{"formula": "bare AlN(10-10)", "case": "Si atom (bonded to 3 C and N) of intact adsorbed SiMe3(NMe2), coverage 1.08 per nm²", "xc": "r2SCAN+rVV10", "remark": "at best metastable, as a reacted form is lower", "smallest bond length d(Si–C) [Å]": 1.86, "maximum Si–C bond length [Å]": 1.88, "Si-N bond distance [Å]": 1.86, "vertical position with respect to the top non-H surface atom prior to adsorption [Å]": 3.2}
{"formula": "zinc-blende ZnS(110), with one H2S for each top Zn, a third of them split into SH and H", "case": "Si atom (in C3H9Si; bonded to 3 C, and to S of the surface) of the adsorbed product of the step S-H* + SiMe3(NMe2) → S-SiMe3* + HNMe2, 0.82 nm⁻² coverage", "xc": "r2SCAN+rVV10", "remark": "the surface is metastable, as it has a lower form; the product may have lower forms", "smallest bond length d(Si–C) [Å]": 1.85, "maximum Si–C bond length [Å]": 1.86, "adsorbate–surface Si–S bond length [Å]": 2.22, "vertical position with respect to the top non-H surface atom prior to adsorption [Å]": 1.8}
{"formula": "fluorinated m-HfO2(-111) at a coverage of 18.3 F atoms nm⁻²", "case": "Si atom (bonded to 3 C and Cl) of intact adsorbed SiMe3Cl, 0.76 nm⁻² coverage", "xc": "r2SCAN+rVV10", "remark": "the surface is metastable, as it has a lower form; a bond of the surface opens", "smallest bond length d(Si–C) [Å]": 1.84, "maximum Si–C bond length [Å]": 1.85, "Si-Cl bond distance [Å]": 2.21, "vertical position with respect to the top non-H surface atom prior to adsorption [Å]": 2.0}
{"formula": "(101) surface of α-cristobalite SiO2 with a single-silanol density of 4.9 nm⁻²", "case": "Si atom (in C3H8Si; bonded to 3 C, and to O of the surface) of the adsorbed product of the step O-SiMe3* + H → O-SiMe2(CH2)* + H2 (earlier: SiMe3(NMe2) binds at O-H and loses NMe2 as HNMe2), 0.61 nm⁻² coverage", "xc": "r2SCAN+rVV10", "remark": "the product may have lower forms", "smallest bond length d(Si–C) [Å]": 1.85, "maximum Si–C bond length [Å]": 1.86, "adsorbate–surface Si–O bond length [Å]": 1.65, "vertical position with respect to the top non-H surface atom prior to adsorption [Å]": 1.3}
{"formula": "bare cubic TaN(100), distorted", "case": "Si atom (in C3H9Si; bonded to 3 C, and to Ta of the surface) of reacted SiMe3Cl (split into C3H9Si (on Ta) and Cl (on Ta)), coverage 0.65 per nm²", "xc": "r2SCAN+rVV10", "remark": "the thin slab distorts; the surface is metastable, as it has a lower form; other products may be lower", "smallest bond length d(Si–C) [Å]": 1.89, "maximum Si–C bond length [Å]": 1.92, "adsorbate–surface Si–Ta bond length [Å]": 2.64, "vertical position with respect to the top non-H surface atom prior to adsorption [Å]": 2.0}
{"formula": "clean α-Al2O3(0001)", "case": "Si atom (bonded to 2 C and 2 N) of intact adsorbed SiMe2(NMe2)2, 0.73 nm⁻² coverage", "xc": "r2SCAN+rVV10", "remark": "at best metastable, as a reacted form is lower", "smallest bond length d(Si–C) [Å]": 1.85, "maximum Si–C bond length [Å]": 1.88, "smallest bond length d(Si–N) [Å]": 1.86, "maximum Si–N bond length [Å]": 1.87, "vertical position with respect to the top non-H surface atom prior to adsorption [Å]": 2.8}
{"formula": "bare NiSi (010) substrate (Pnma axes, b < a, c)", "case": "Si atom (bonded to 3 C and N) of intact adsorbed SiMe3(NMe2), 0.89 nm⁻² coverage", "xc": "r2SCAN+rVV10", "remark": "the thin slab distorts; the surface is metastable, as it has a lower form", "smallest bond length d(Si–C) [Å]": 1.85, "maximum Si–C bond length [Å]": 1.87, "Si-N bond distance [Å]": 1.87, "vertical position with respect to the top non-H surface atom prior to adsorption [Å]": 3.3}
{"formula": "bare (0001) β-Si3N4", "case": "Si atom (in C3H9Si; bonded to 3 C, and to N of the surface) of the adsorbed product of the step SiMe3(NMe2) → SiMe3* + NMe2*, 0.67 nm⁻² coverage", "xc": "r2SCAN+rVV10", "remark": "the surface is metastable, as it has a lower form; the product may have lower forms", "smallest bond length d(Si–C) [Å]": 1.86, "maximum Si–C bond length [Å]": 1.92, "adsorbate–surface Si–N bond length [Å]": 1.79, "vertical position with respect to the top non-H surface atom prior to adsorption [Å]": 1.4}
{"formula": "adsorbate-free Rh (111) facet", "case": "Si atom (in C2H6ClSi; bonded to 2 C and Cl, and to Rh of the surface) of reacted SiMe2Cl2 (split into C2H6ClSi (on Rh) and Cl (on Rh)), 1.01 nm⁻² coverage", "xc": "r2SCAN+rVV10", "remark": "other products may be lower", "smallest bond length d(Si–C) [Å]": 1.87, "maximum Si–C bond length [Å]": 1.88, "Si-Cl bond distance [Å]": 2.22, "adsorbate–surface Si–Rh bond length [Å]": 2.28, "vertical position with respect to the top non-H surface atom prior to adsorption [Å]": 2.3}
{"formula": "0.5 ML O(3-fold hollow)/Mo(110)-(2×1)", "case": "Si atom (in C3H9Si; bonded to 3 C, and to O of the surface) of reacted SiMe3(OEt) (split into C3H9Si (on O) and C2H5O (on Mo)), 0.89 nm⁻² coverage", "xc": "r2SCAN+rVV10", "remark": "other products may be lower", "smallest bond length d(Si–C) [Å]": 1.86, "maximum Si–C bond length [Å]": 1.87, "adsorbate–surface Si–O bond length [Å]": 1.71, "vertical position with respect to the top non-H surface atom prior to adsorption [Å]": 2.0}
{"formula": "non-crystalline InGaZnO4 carrying 6.9 OH per nm² of surface", "case": "Si atom (in C2H6Si; bonded to 2 C, and to 2 O of the surface) of the adsorbed product of the step O-H* + O-SiMe2(NMe2)* → (O)2SiMe2* + HNMe2 (earlier: SiMe2(NMe2)2 binds at O-H and loses NMe2 as HNMe2), 0.86 nm⁻² coverage", "xc": "r2SCAN+rVV10", "remark": "one small patch, and a learned potential made the glass; the surface is metastable, as it has a lower form; the product may have lower forms", "smallest bond length d(Si–C) [Å]": 1.86, "maximum Si–C bond length [Å]": 1.88, "adsorbate–surface Si–O bond length [Å]": 1.64, "vertical position with respect to the top non-H surface atom prior to adsorption [Å]": 0.4}
{"formula": "Ge(100)-(2×1), with one SH and one H on each dimer, and every SH on the same side of the row", "case": "Si atom (in C3H9Si; bonded to 3 C, and to S of the surface) of the adsorbed product of the step S-H* + SiMe3(NMe2) → S-SiMe3* + HNMe2, coverage 0.78 per nm²", "xc": "r2SCAN+rVV10", "remark": "the product may have lower forms", "smallest bond length d(Si–C) [Å]": 1.86, "maximum Si–C bond length [Å]": 1.87, "adsorbate–surface Si–S bond length [Å]": 2.17, "vertical position with respect to the top non-H surface atom prior to adsorption [Å]": 1.4}
{"formula": "bare (110) face of RuAl", "case": "Si atom (bonded to 2 C and 2 Cl) of intact adsorbed SiMe2Cl2, 1.00 nm⁻² coverage", "xc": "r2SCAN+rVV10", "remark": "at best metastable, as a reacted form is lower", "smallest bond length d(Si–C) [Å]": 1.84, "maximum Si–C bond length [Å]": 1.85, "Si-Cl bond distance [Å]": 2.08, "vertical position with respect to the top non-H surface atom prior to adsorption [Å]": 3.7}